Calculations on BiZrNbO6 in P-31c with r²SCAN yield a valence-band hole effective mass within the ab plane of 0.57 m0 and a c-axis hole mass mh,c of 0.65 m0.

Calculations on Pt1 S4 Ti1 in P2/m with r²SCAN+rVV10 yield a hole mass along an axis tilted 9° from [101] of 0.98 m0, a hole effective mass along the b axis of 1.4 m0 and a hole mass along an axis tilted 10° from [10−1] of 1.5 m0.

Calculations on microcline (KAlSi3O8) with r²SCAN yield an effective mass of holes in the [111] direction of 3.1 m0 and a hole mass along an axis tilted 2° from [10−1] of 41 m0.

Calculations on Rb3MnIn3Br8 in R-3m with r²SCAN+U+rVV10 yield a valence-band hole effective mass within the ab plane of 1.3 m0 and a c-axis hole mass mh,c of 7.6 m0.